First-principles data

Calculations on AlGaInP3 [Imm2] with PET-OMAD-S (machine-learned potential) yield a bulk elastic modulus of 75 GPa.
With DFT-r2SCAN, we obtain for N2TiZr [R-3m] (remark: doubtful: it includes the strain energy of another functional's geometry) an E_f of -1.93 eV/atom.
Calculations on H4CoO2BrCl [Cm] (spins alternating (010) planes) with DFT-HSE06 yield a calculated E_g^dir of 4.310 eV and a highest spin magnetic moment among all atomic sites of 2.706 μB.
With PET-OMat-S (machine-learned potential), we obtain for FeOs2Sn [Fm-3m] (remark: without LO-TO splitting) a highest phonon wavenumber at q = 0 (without LO–TO splitting) of 204 1/cm.
With DFT-PBEsol, we obtain for HfO8V3 [Pmmm] a V/N of 10.5 Å^3/atom.
Calculations on Pb2TeS [P4/mmm] with SevenNet-l3i5 (machine-learned potential) yield a bulk elastic modulus of 40 GPa.
With PET-MAD-S 1.6 (machine-learned potential), we obtain for cubic perovskite F3MgRb [Pm-3m] a bulk elastic modulus of 72 GPa.
With DFT-PBE, we obtain for HfTi3O8 [Cmmm] a V/N of 11.2 Å^3/atom.